α-Al₂O₃(0001) slab with a fluorinated surface holding 10.2 F per nm², ligand transfer F* + SiCl2(CH3)2 → Cl* + SiFCl(CH3)2, which hands Cl to a top Al atom (originally bonded to 2 O and 2 F), 1.37 nm² cell by r2SCAN+rVV10 (remark: not checked against measurements; the starting site has a lower form) -> energy of the most strongly bound state found relative to the separated reactants -1.24 eV, ΔE_rxn from the most strongly bound state found to the separated products 0.97 eV